First-principles data

r2SCAN predicts that MgNb4Pt5 (#123) has an interband ε_2 at 0.5 eV of 63, an interband ε_2 at 0.75 eV of 44, an interband ε_2 at 1 eV of 43, an interband ε_2 at 1.25 eV of 43, an interband ε_2 at 1.5 eV of 40 and an interband ε_2 at 2 eV of 27.
r2SCAN+rVV10 gives ScTi2Te4 (C2/m) a Ti quadrupolar coupling magnitude of 11.7 MHz and a highest NQR transition frequency for Ti of 2.36 MHz.
r2SCAN predicts that LiCo5Al6 (#65) has a Fermi-level DOS projected onto Co 3d orbitals (per eV per Co atom) of 0.51 and a Fermi-level DOS projected onto Al 3p orbitals (per eV per Al atom) of 0.17.
r2SCAN gives Y3MgN (#65) a R at λ = 450 nm of 46 %, a R at λ = 550 nm of 48 %, a R at λ = 633 nm of 45 % and a R at λ = 650 nm of 43 %.
r2SCAN predicts that Sc10Ge6C (#162) has a worst-axis ρ_0λ of 44.8 ×10⁻¹⁶ Ω m².
r2SCAN gives AgAu5 (Cmmm) a cell volume per atom of 17 A^3/atom.
r2SCAN predicts that La2YPdPt2Sn3 (#38) has an interband ε_2 at 0.5 eV of 25, an interband ε_2 at 0.75 eV of 31, an interband ε_2 at 1 eV of 29, an interband ε_2 at 1.25 eV of 27, an interband ε_2 at 1.5 eV of 30 and an interband ε_2 at 2 eV of 20.
r2SCAN+rVV10 gives Cs2NpCl4F2 (#12) a net magnetization of 0.3 μB per atom.
r2SCAN gives ZnAu2F8 (#14) a m_n* at 30° to the bc-plane normal of 0.83 m_0, an electron effective mass m_e* at 30° from c of 1.7 m_0 and a m_e*[010] of 38 m_0.
r2SCAN predicts that Sc2V3Ge4 (#62) has a magnetic moment at the Sc site of 0.00 Bohr magnetons.
r2SCAN gives Ag4ZnIn (#123) an interband ε_2 at 0.5 eV of 36, an interband ε_2 at 0.75 eV of 25, an interband ε_2 at 1 eV of 16, an interband ε_2 at 1.25 eV of 13, an interband ε_2 at 1.5 eV of 8.2 and an interband ε_2 at 2 eV of 7.9.
r2SCAN+rVV10 predicts that In2SbP (P-4m2) has a cell volume per atom of 30 A^3/atom.